| Crystal | Space group | Case | Method | Computed band-gap energy [eV] |
|---|---|---|---|---|
| Ti2TaSb | P4/mmm | on the lattice of Ti2TaBi | HSE06 | 0.00 |
| rhombohedral AcBrGeMg | R-3m, no. 166 | - | LDA | 0.82 |